DFT results

When rhombohedral KPuS2 [R-3m] is calculated with r2SCAN+rVV10 shifted to the HSE06 gap, the calculated absorption edge offset above E_g is 0.65 eV, the photon energy at which the direct absorption coefficient reaches 10 μm⁻¹ is 2.56 eV, the absorption coefficient at 589 nm from direct transitions is 0.00 per μm and the photovoltaic efficiency limit of a 0.5 μm film from direct optical transitions is 10.6 %.
When ErPuI6 [R-3] is calculated with r2SCAN+rVV10 shifted to the HSE06 gap (remark: 4f levels left out), the calculated absorption edge offset above E_g is 0.29 eV, the photon energy at which the direct absorption coefficient reaches 10 μm⁻¹ is 4.57 eV, the absorption coefficient at 589 nm from direct transitions is 0.00 per μm and the photovoltaic efficiency limit of a 0.5 μm film from direct optical transitions is 5.1 %.
When rhombohedral As2Eu3S8 [R-3c] is calculated with r2SCAN+rVV10 shifted to the HSE06 gap, the calculated absorption edge offset above E_g is 0.01 eV, the photon energy at which the direct absorption coefficient reaches 10 μm⁻¹ is 1.66 eV, the absorption coefficient at 589 nm from direct transitions is 25 per μm and the photovoltaic efficiency limit of a 0.5 μm film from direct optical transitions is 27.3 %.
We ran r2SCAN+rVV10 shifted to the HSE06 gap on rhombohedral CdK4P2 [R-3m] and found that its calculated absorption edge offset above E_g is 0.69 eV, its photon energy at which the direct absorption coefficient reaches 10 μm⁻¹ is 2.60 eV, its absorption coefficient at 589 nm from direct transitions is 0.40 per μm and its photovoltaic efficiency limit of a 0.5 μm film from direct optical transitions is 14.0 %.
We ran r2SCAN+U shifted to the HSE06 gap on trigonal Ba3Fe2O9Ti [P-3m1] and found that its calculated absorption edge offset above E_g is 0.18 eV, its photon energy at which the direct absorption coefficient reaches 10 μm⁻¹ is 2.10 eV, its absorption coefficient at 589 nm from direct transitions is 10 per μm and its photovoltaic efficiency limit of a 0.5 μm film from direct optical transitions is 24.6 %.
We ran r2SCAN+rVV10 shifted to the HSE06 gap on orthorhombic Al2SrTe4 [Cccm] and found that its calculated absorption edge offset above E_g is 0.98 eV, its photon energy at which the direct absorption coefficient reaches 10 μm⁻¹ is 3.46 eV, its absorption coefficient at 589 nm from direct transitions is 0.00 per μm and its photovoltaic efficiency limit of a 0.5 μm film from direct optical transitions is 2.3 %.
We ran r2SCAN+rVV10 shifted to the HSE06 gap on monoclinic BiScTe4Tl2 [P2/m] and found that its calculated absorption edge offset above E_g is 1.28 eV, its photon energy at which the direct absorption coefficient reaches 10 μm⁻¹ is 2.18 eV, its absorption coefficient at 589 nm from direct transitions is 7.7 per μm and its photovoltaic efficiency limit of a 0.5 μm film from direct optical transitions is 4.9 %.
We ran r2SCAN+rVV10 shifted to the HSE06 gap on tetragonal GaTe2Tl [I4/mcm] and found that its calculated absorption edge offset above E_g is 0.46 eV, its photon energy at which the direct absorption coefficient reaches 10 μm⁻¹ is 2.14 eV, its absorption coefficient at 589 nm from direct transitions is 9.7 per μm and its photovoltaic efficiency limit of a 0.5 μm film from direct optical transitions is 18.9 %.
When MgZnSi2As4 [I-4] is calculated with r2SCAN shifted to the HSE06 gap, the calculated absorption edge offset above E_g is 0.28 eV, the photon energy at which the direct absorption coefficient reaches 10 μm⁻¹ is 2.71 eV, the absorption coefficient at 589 nm from direct transitions is 1.1 per μm and the photovoltaic efficiency limit of a 0.5 μm film from direct optical transitions is 18.6 %.
When rhombohedral B2KMoO6 [R-3] is calculated with r2SCAN+U shifted to the HSE06 gap, the calculated absorption edge offset above E_g is 0.43 eV, the photon energy at which the direct absorption coefficient reaches 10 μm⁻¹ is 2.19 eV, the absorption coefficient at 589 nm from direct transitions is 0.99 per μm and the photovoltaic efficiency limit of a 0.5 μm film from direct optical transitions is 14.8 %.
We ran r2SCAN+rVV10 shifted to the HSE06 gap on monoclinic AgBr2ClHg [P2_1/m] and found that its calculated absorption edge offset above E_g is 0.14 eV, its photon energy at which the direct absorption coefficient reaches 10 μm⁻¹ is 2.89 eV, its absorption coefficient at 589 nm from direct transitions is 2.3 per μm and its photovoltaic efficiency limit of a 0.5 μm film from direct optical transitions is 22.9 %.
We ran r2SCAN+rVV10 shifted to the HSE06 gap on rhombohedral Au3FrP2Rb2 [R-3m] and found that its calculated absorption edge offset above E_g is 0.36 eV, its photon energy at which the direct absorption coefficient reaches 10 μm⁻¹ is 2.45 eV, its absorption coefficient at 589 nm from direct transitions is 0.78 per μm and its photovoltaic efficiency limit of a 0.5 μm film from direct optical transitions is 20.7 %.
We ran r2SCAN shifted to the HSE06 gap+SOC on tetragonal BiGaHf2Pd2 [I-42d] and found that its calculated absorption edge offset above E_g is 0.60 eV, its photon energy at which the direct absorption coefficient reaches 10 μm⁻¹ is 1.40 eV, its absorption coefficient at 589 nm from direct transitions is 45 per μm and its photovoltaic efficiency limit of a 0.5 μm film from direct optical transitions is 9.4 %.
We ran r2SCAN shifted to the HSE06 gap on Ca3MgPa2N6 [C2/m] and found that its calculated absorption edge offset above E_g is 0.58 eV, its photon energy at which the direct absorption coefficient reaches 10 μm⁻¹ is 3.36 eV, its absorption coefficient at 589 nm from direct transitions is 0.00 per μm and its photovoltaic efficiency limit of a 0.5 μm film from direct optical transitions is 6.3 %.
When hexagonal Al3C3Y [P6_3/mmc] is calculated with r2SCAN shifted to the HSE06 gap, the calculated absorption edge offset above E_g is 1.15 eV, the photon energy at which the direct absorption coefficient reaches 10 μm⁻¹ is 2.10 eV, the absorption coefficient at 589 nm from direct transitions is 11 per μm and the photovoltaic efficiency limit of a 0.5 μm film from direct optical transitions is 5.9 %.
We ran r2SCAN+rVV10 shifted to the HSE06 gap on orthorhombic AuLaSTe [Pbcm] and found that its calculated absorption edge offset above E_g is 0.52 eV, its photon energy at which the direct absorption coefficient reaches 10 μm⁻¹ is 1.92 eV, its absorption coefficient at 589 nm from direct transitions is 13 per μm and its photovoltaic efficiency limit of a 0.5 μm film from direct optical transitions is 18.6 %.
When triclinic F8Hg2Rh [P-1] is calculated with r2SCAN shifted to the HSE06 gap, the calculated absorption edge offset above E_g is 0.04 eV, the photon energy at which the direct absorption coefficient reaches 10 μm⁻¹ is 2.40 eV, the absorption coefficient at 589 nm from direct transitions is 0.00 per μm and the photovoltaic efficiency limit of a 0.5 μm film from direct optical transitions is 8.6 %.
When monoclinic Fe2O13Ru2Sr8 [C2/m] is calculated with r2SCAN+U shifted to the HSE06 gap, the calculated absorption edge offset above E_g is 0.58 eV, the photon energy at which the direct absorption coefficient reaches 10 μm⁻¹ is 2.85 eV, the absorption coefficient at 589 nm from direct transitions is 0.00 per μm and the photovoltaic efficiency limit of a 0.5 μm film from direct optical transitions is 8.9 %.
We ran r2SCAN shifted to the HSE06 gap on monoclinic BrCe2S5Sb [P2_1/c] and found that its calculated absorption edge offset above E_g is 0.08 eV, its photon energy at which the direct absorption coefficient reaches 10 μm⁻¹ is 4.27 eV, its absorption coefficient at 589 nm from direct transitions is 0.00 per μm and its photovoltaic efficiency limit of a 0.5 μm film from direct optical transitions is 4.7 %.
We ran r2SCAN+U+rVV10 shifted to the HSE06 gap on triclinic Br8CsMn2Pd [P-1] and found that its calculated absorption edge offset above E_g is 0.07 eV, its photon energy at which the direct absorption coefficient reaches 10 μm⁻¹ is 1.81 eV, its absorption coefficient at 589 nm from direct transitions is 18 per μm and its photovoltaic efficiency limit of a 0.5 μm film from direct optical transitions is 30.9 %.
When rhombohedral Al4As4CdSe [R3m] is calculated with r2SCAN shifted to the HSE06 gap, the calculated absorption edge offset above E_g is 0.24 eV, the photon energy at which the direct absorption coefficient reaches 10 μm⁻¹ is 3.36 eV, the absorption coefficient at 589 nm from direct transitions is 0.00 per μm and the photovoltaic efficiency limit of a 0.5 μm film from direct optical transitions is 11.9 %.
We ran r2SCAN+rVV10 shifted to the HSE06 gap on rhombohedral La3PuRb3S8 [R-3m] and found that its calculated absorption edge offset above E_g is 0.10 eV, its photon energy at which the direct absorption coefficient reaches 10 μm⁻¹ is 4.06 eV, its absorption coefficient at 589 nm from direct transitions is 0.00 per μm and its photovoltaic efficiency limit of a 0.5 μm film from direct optical transitions is 16.0 %.
We ran r2SCAN+rVV10 shifted to the HSE06 gap on orthorhombic CuPbSe3Sm [Cmcm] (remark: 4f levels left out) and found that its calculated absorption edge offset above E_g is 0.18 eV, its photon energy at which the direct absorption coefficient reaches 10 μm⁻¹ is 2.83 eV, its absorption coefficient at 589 nm from direct transitions is 0.32 per μm and its photovoltaic efficiency limit of a 0.5 μm film from direct optical transitions is 17.1 %.
When orthorhombic CrF5NaORb2 [Fmm2] is calculated with r2SCAN+U shifted to the HSE06 gap, the calculated absorption edge offset above E_g is 0.18 eV, the photon energy at which the direct absorption coefficient reaches 10 μm⁻¹ is 4.83 eV, the absorption coefficient at 589 nm from direct transitions is 0.00 per μm and the photovoltaic efficiency limit of a 0.5 μm film from direct optical transitions is 2.9 %.